First-principles data

Q: What does MACE-MPA-0 (machine-learned potential) give for HgSSe4Zn4 (R3m, #160) (ε_biax = +0.5% in the (10-10) plane)?
A: The mean atomic volume is 24.4 A^3/atom.

Task: estimate the r²SCAN+D3(BJ) result for S2Ti (R3m, #160) (remark: without LO-TO splitting).
Answer: highest-frequency Γ mode without LO–TO splitting 386 1/cm

Task: estimate the r2SCAN meta-GGA result for Au6F8Sr (R-3, #148).
Answer: calculated density 9.903 g/cm^3, mean NN distance 2.203 Å, lattice parameter a 9.652 Å, cell length c 8.863 Å and average distance from the Au site to its 7 nearest neighbors 2.609 Å

Q: What does GGA-PBEsol give for NiO3Sr (P6_3mc, #186)?
A: The C13 is 25.55 GPa, the C33 is 214.4 GPa, the C44 is 3.71 GPa and the Poisson's ratio (Hill) is 0.361.

Task: estimate the MACE-MPA-0 (machine-learned potential) result for HfSiTi (I4/mmm, #139).
Answer: C44 98.48 GPa and Poisson's ratio (Hill) 0.280

Q: What does HSE06 hybrid DFT give for VTa2NbC4 (P4/mmm) (on the lattice of TiTa2NbC4)?
A: The near-Fermi-level density of states (DOS, window half-width ≈ 0.2 eV) is 0.348 states/eV per atom.

Q: What does GGA-PBEsol give for MnTi3 (Immm, #71)?
A: The near-Fermi-level density of states (DOS, window half-width ≈ 0.2 eV) is 0.939 states/eV per atom, the Fermi velocity averaged over the Fermi surface is 2.747 10⁵ m/s, the Hill shear modulus is 66.96 GPa, the modulus of elasticity (Hill average) is 174.0 GPa, the Poisson's ratio (Hill) is 0.299 and the polycrystalline longitudinal sound velocity is 6.456 km/s.

Task: estimate the r²SCAN+D3(BJ) result for BaBr4I4Sr3 (Pm, #6).
Answer: hole effective mass (harmonic mean over directions) 0.933 mₑ